Task: estimate the MS1 result for SrIn (P63/mmc).
Answer: mean atomic volume 41.6 Å³ per atom

Q: What does MS-B86bl give for Sc6SnGeN (F-43m)?
A: The mean atomic volume is 19.7 Å³ per atom.

Q: What does PET-OMat-S (machine-learned potential) give for NiPt2Fe (P4/mmm, #123)?
A: The mean atomic volume is 13.6 Å³ per atom.

Q: What does rev-vdW-DF2 give for NbOI3 (C2)?
A: The mean atomic volume is 30.9 Å³ per atom.

Q: What does PET-OMAD-S+D3(BJ) (machine-learned potential) give for Bi2Sb2S3 (R-3m, #166)?
A: The mean atomic volume is 25.1 Å³ per atom.

Q: What does rev-vdW-DF2 give for PbMgPF (P4/nmm)?
A: The mean atomic volume is 19.8 Å³ per atom.

Q: What does r2SCAN give for PdZn6Co (P4/mmm, #123) (external pressure of 20 GPa)?
A: The mean atomic volume is 11.8 Å³ per atom.

Q: What does LDA give for PbTlGeO3F (P-6m2, #187)?
A: The mean atomic volume is 18.5 Å³ per atom.

Task: estimate the rVV10 result for C6H8Al2O4 (P-1, #2).
Answer: mean atomic volume 9.8 Å³ per atom

Q: What does PET-OMat-S (machine-learned potential) give for Ga4N2PAs (P3m1, #156) (P3m1 site ordering, fraction of unlike pairs = 20%)?
A: The mean atomic volume is 16.7 Å³ per atom.

Q: What does PET-OMat-S (machine-learned potential) give for Ru3V3Nb2 (Cmmm, #65)?
A: The mean atomic volume is 14.8 Å³ per atom.

Q: What does PBEsol give for PbFeCaSrO6 (F-43m, #216)?
A: The mean atomic volume is 12.8 Å³ per atom.